Calculated properties

harmonic transition-state theory on RPBE//rev-vdW-DF2 run on reaction RuO4* → RuO3* + O* on Ru/Si-terminated CsCl-type RuSi(110) precovered with 4.1 I per nm², 0.97 nm² cell (remark: the surface itself rearranges; the layer rearranges into a higher form than its reference, and a lower one may exist; an earlier saddle may be higher; may be too fast, as any rise to the separated fragments isn't counted) finished: log10 of the rate constant of the forward reaction in s⁻¹ at 200 °C = 13.0, log10 of the rate constant of the forward reaction in s⁻¹ at 300 °C = 13.1, log10 of the rate constant of the forward reaction in s⁻¹ at 400 °C = 13.1, log₁₀ of the reaction probability per gas-surface collision at 300 °C, without blocking by the layer = 0.0
HSE06 (relaxed in HSE06) run on O vacancy filled by one H in amorphous In-Sn-Zn oxide, In:Sn:Zn atomic ratio 4:1:1, 9 sampled sites that can trap electrons, Fermi level at the conduction band minimum (remark: a learned potential made the glass; not checked against measurements) finished: share of sites most stable in charge state +1 = 100 %
hybrid DFT (HSE06) run on 4H-SiC, oxygen-silicon pair (O_i–Si_C), in its lowest form at each charge (remark: not checked against measurements) finished: minimum eigenvalue of the elastic dipole tensor P(q = +2), electron chemical potential at the VBM (positive for a defect that expands the host) = 5.5 eV, middle eigenvalue of the elastic dipole tensor, charge state +2, EF at the valence band maximum (positive for lattice expansion) = 27.4 eV, maximum principal elastic dipole, charge +2, EF − E_VBM = 0 (positive for expansion) = 40.2 eV
rev-vdW-DF2 run on reaction Hf(cyclo[CCHCHCHCH])Cp(NH)Cl* → Hf(cyclo[CCHCHCHCH])CpCl* + NH* on Hf/N-terminated HfN(100) (remark: this method missed its lab check) finished: activation barrier relative to the adsorbed reactant = 1.58 eV